* GaAs (F-43m), perfect screw dislocation, Burgers vector 1/2⟨110⟩, line along ⟨110⟩, core structure: glide set, reconstructed with a double period, dipole array with cores 20 Å apart: HSE06 on r2SCAN geometries (remark: the same calculation in r2SCAN missed its lab check; the lowest core is split in two, so its energy depends on the cell) core energy relative to the lowest-energy core structure in r2SCAN 0.043 eV/Å